Calculated properties

At the PET-OMat-S (machine-learned potential) level, Sn2Ge3Se2Te3 in R3m shows a Hill-averaged shear modulus G<sub>H</sub> of 16.49 GPa, an aggregate Young's modulus Y (VRH) of 41.90 GPa, a c<sub>11</sub> of 67.29 GPa, a c<sub>12</sub> of 19.65 GPa, a c<sub>13</sub> of 19.67 GPa and a c<sub>33</sub> of 34.68 GPa.
At the SevenNet-0 (machine-learned potential) level, WRh<sub>2</sub> in Cmcm, no. 63 shows a Hill-averaged shear modulus G<sub>H</sub> of 57.49 GPa, an aggregate Young's modulus Y (VRH) of 161.9 GPa, a Poisson's ratio (Hill) of 0.408, a longitudinal sound velocity v<sub>l</sub> (polycrystalline) of 5.006 km/s, a polycrystalline shear wave velocity of 1.973 km/s and a θ<sub>D</sub> from the mean sound velocity of 272.4 K.
According to PET-OMat-S (machine-learned potential), Ca<sub>2</sub>PdSe in R-3m, no. 166 has a Hill-averaged shear modulus G<sub>H</sub> of 23.18 GPa, an aggregate Young's modulus Y (VRH) of 59.25 GPa, a c<sub>11</sub> of 72.62 GPa, a c<sub>12</sub> of 25.82 GPa, a c<sub>13</sub> of 32.00 GPa and a c<sub>33</sub> of 75.61 GPa.
According to PET-OMat-S (machine-learned potential), SrCdAgSn<sub>2</sub> in I-4m2, no. 119 has a Hill-averaged shear modulus G<sub>H</sub> of 13.01 GPa, an aggregate Young's modulus Y (VRH) of 35.47 GPa, a c<sub>11</sub> of 65.83 GPa, a c<sub>12</sub> of 26.21 GPa, a c<sub>13</sub> of 31.83 GPa and a c<sub>33</sub> of 80.11 GPa.